Calculations on H2 adsorbed on a full inhibitor layer of methanethiol (bound by MeSH → CH3S* + ½ H2; 8.1 per nm²) on clean W(110) (1.48 nm² cell) with transition-state theory on optB88-vdW//r²SCAN+rVV10 (remark: r2SCAN+rVV10 missed its lab check on layers' densities and losses) yield a log10 of the first-order rate constant for molecular desorption in s⁻¹ at 250 °C of 13.0, a log10 of the first-order rate constant for molecular desorption in s⁻¹ at 350 °C of 13.0 and a log10 of the first-order rate constant for molecular desorption in s⁻¹ at 450 °C of 12.9.